Computed values

r2SCAN run on Ni impurity at the Σ5 (310)[001] symmetric tilt grain boundary in face-centered cubic Ag, Γ = 1/1.07 atoms/nm² (remark: this method missed its lab check) finished: impurity segregation energy from substitutional solution in bulk silver, energetically most favourable site (negative if bound) = -0.31 eV